Simulation summary

OH-terminated α-cristobalite SiO₂(101) with 4.9 single Si-OH groups per nm², band of the bend of OH bonded to Si (mixed with the motion of the slab's own bonds; Si-O stretch of OH bonded to Si; 2 modes per cell) at the reacting site before the step O-H* + SiH2I2 → O-SiH2I* + HI, 1.6 nm² cell; r2SCAN+rVV10 (remark: such values missed their lab check in r2SCAN+rVV10); harmonic vibrational frequency of the band's lowest mode: 957 cm⁻¹; harmonic wave number of the uppermost mode in the band: 983 cm⁻¹
amorphous InGaZnO₄ (a-InGaZnO₄), In atom (bonded to 5 O; 2.30 Å from the defect) at an O vacancy holding two H (charge +2; as one H on metal and a hydroxyl; the missing O was bonded to 3 In; nearest metals In at 2.0 Å, In at 2.1 Å, In at 2.3 Å, Zn at 3.1 Å and In at 3.2 Å); r2SCAN meta-GGA (remark: such values missed their lab check, which had only other elements; a learned potential made the glass); C_Q (e²qQ/h) of ¹¹⁵In: 337 MHz; η (EFG): 0.71
TiN [Fm3̄m], diffusion of interstitial Mo; r2SCAN meta-GGA; Bader charge of Mo in the lowest-energy configuration: 0.70 e; magnetic moment of Mo in the lowest-energy state: 0.0 μ_B; ΔV_rel (ground state): 25.2 Å³; shortest Mo-N distance in the lowest-energy state: 1.95 Å; shortest Mo-Ti distance in the lowest-energy state: 2.09 Å
TiSi2 [Fddd], In migration by the interstitial mechanism, axes a < b < c; r2SCAN meta-GGA (remark: not checked against measurements); E_m along [101̄]: 1.61 eV; E_m (3D): 1.64 eV; E_sol of In at the highest saddle point (μ_In = E_bulk): 5.43 eV